Computed values

amorphous InGaZnO4, O atom (bonded to 2 In and 2 Zn; 3.32 Å from the defect) at interstitial H (charge +1; as a hydroxyl; nearest metals Ga at 2.4 Å, Ga at 2.5 Å, Zn at 2.7 Å, Ga at 3.0 Å and Ga at 3.1 Å) by HSE06 on r²SCAN geometries (remark: such values missed their lab check; a learned potential made the glass) → ¹⁷O NMR quadrupolar coupling parameter C_Q 2.71 MHz
α-cristobalite SiO2(101) with 4.9 single silanols per nm², band of the antisymmetric Si-O stretch of O bonded to two Si (one mode per cell) at the reacting site after the step O-H* + Si(nPr)Cl3 → O-Si(nPr)Cl2* + HCl, 1.6 nm² cell by rev-vdW-DF2 (remark: the product may have lower forms) → avg. bond length (stretching bonds) 1.635 Å
monoclinic HfO2, Te on the O site, 4-fold Hf-coordinated O site, mean distance 2.20 Å, total magnetic moment 1 μB for q = +5 and 0 μB for q = +4, metastable configuration for q = +5 by HISS (remark: it has rearranged away from the named sites; one charge is never the lowest (negative U); an unsure charge correction; this method missed its lab check) → transition level ε(5+/4+) measured from the VBM 1.11 eV, transition level ε(5+/4+) measured down from the CBM 5.47 eV